First-principles data

DD-RSH-CAM gives Pd in an interstitial position in cubic CaF2 a nearest-neighbor Pd-F distance (charge state +4) of 1.86 angstrom, a nearest-neighbor Pd-F distance (charge state +3) of 2.12 angstrom, a nearest-neighbor Pd-F distance (charge state +2) of 2.15 angstrom, a nearest-neighbor Pd-F distance (charge state +1) of 2.19 angstrom, a nearest-neighbor Pd-F distance (charge state 0) of 2.47 angstrom and a nearest-neighbor Pd-Ca distance (charge state -2) of 2.52 angstrom.